compound & symmetry & method & bulk modulus [GPa] \\
\hline
Ti$_3$Ge$_2$Si$_2$Se & I$\bar{4}$m2 & DFT (r2SCAN) & 125 \\